DFT results

[HISS] CoNiCu3 (R3m), (11-20)-oriented surface, 3.7 Å thick layer: density of states within about 0.2 eV of the Fermi level = 0.229 states/eV per atom, spin polarisation near the Fermi level = -5.39 %, largest spin moment on one atom = 2.292 μB
[r²SCAN] Hf3ZrN (Pm-3m), P at the N position, substitution level 1/8: density of states within about 0.4 eV of the Fermi level = 0.802 states/eV per atom
[PET-OMat-S (machine-learned potential)] Sc2InAl3N6 (P-3m1), neutral Sc-on-Al antisite defect (site 2 of 2), relative to the pure elements, supercell of 48 atoms: formation energy = -1.1 eV
[r²SCAN] YCo2Ge2 (I4/mmm), (100) surface, 7.8 Å film: work function = 4.4 eV
[r²SCAN] TaRh2Al (I4/mmm), neutral missing Al atom, 32-site supercell: mean outward shift of the defect site's first shell of neighbours = -0.038 Å, largest shift of a host atom = 0.190 Å
[PBEsol] beta-YF3-type GdF3, (010)-oriented surface, 3.5 Å thick layer: largest spin moment on one atom = 6.860 μB
[r²SCAN] Cu2HgSiS2Se2 (Fmm2), Fe at the Si position, substitution level 1/4: net spin moment of the cell = 4 μB, largest spin moment on one atom = 3.458 μB
[r²SCAN+rVV10] Hf2TiNi (P4/mmm), (110)-oriented surface, 11.0 Å thick layer: work function = 4.0 eV
[optB86b-vdW] YRuSi (P4/nmm), (100)-oriented surface, 18.7 Å thick layer: work function = 3.9 eV
[rev-vdW-DF2] La4Rh (I41/amd), neutral missing Rh atom, Rh-rich case, periodic cell with 30 atoms (remark: doubtful: it includes the strain energy of another functional's geometry): formation energy = 2.0 eV
[optB86b-vdW+SOC] Rb3CrH6 (Fm-3m): largest spin moment on one atom = 2.915 μB, largest orbital moment on one atom, in size = 0.017 μB
[HSEsol] Mg5VO6 (C2/m): magnetic moment = 0.2 μB/atom
[r²SCAN+D4] K2TlPO4 (Imm2), (100) surface, 5.7 Å film: ionization potential = 3.3 eV
[HSE06] Au7Zn (Fm-3m), Ag substituting for Zn, 1 in 4: density of states within about 0.4 eV of the Fermi level = 0.254 states/eV per atom
[SevenNet-0 (machine-learned potential)] Fe5Pt2Pd2Ni (P4mm): elastic constant C44 = 79.81 GPa, Poisson's ratio (Hill average) = 0.342, longitudinal speed of sound in a polycrystal = 4.440 km/s, transverse speed of sound in a polycrystal = 2.176 km/s, elastic Debye temperature = 306.7 K
[r²SCAN] cubic Mg2Ge, (111)-oriented surface, 3.7 Å thick layer: ionization potential = 3.6 eV